{"formula": "PuAc2O6", "sg": "Pnnm, no. 58", "xc": "r2SCAN+U", "other spins edge below the valence band top [eV]": 0.72, "other spins edge above the conduction band bottom [eV]": 0.77}
{"formula": "K2Co(H2P2O7)2·2H2O", "sg": "P-1", "xc": "r2SCAN+U", "other spins edge below the valence band top [eV]": 0.55, "other spins edge above the conduction band bottom [eV]": 0.91}
{"formula": "FeLaO4", "sg": "I41/amd, no. 141", "xc": "r2SCAN+U", "other spins edge below the valence band top [eV]": 1.05, "other spins edge above the conduction band bottom [eV]": 1.01}
{"formula": "NpCuTlS3", "sg": "Cmcm, no. 63", "xc": "r2SCAN", "other spins edge below the valence band top [eV]": 0.12, "other spins edge above the conduction band bottom [eV]": 0.74}
{"formula": "Li2EuHfF8", "sg": "I-4", "xc": "r2SCAN", "other spins edge below the valence band top [eV]": 6.97, "other spins edge above the conduction band bottom [eV]": 0.00}
{"formula": "C24H18CuN2O8", "sg": "P-1, no. 2", "xc": "r2SCAN+rVV10", "other spins edge below the valence band top [eV]": 0.04, "other spins edge above the conduction band bottom [eV]": 0.29}
{"formula": "CeBrCl2", "sg": "P21/m, no. 11", "xc": "r2SCAN+U", "other spins edge below the valence band top [eV]": 0.91, "other spins edge above the conduction band bottom [eV]": 0.88}
{"formula": "Li2PuO4", "sg": "Pnma", "xc": "r2SCAN+U", "other spins edge below the valence band top [eV]": 0.69, "other spins edge above the conduction band bottom [eV]": 0.92}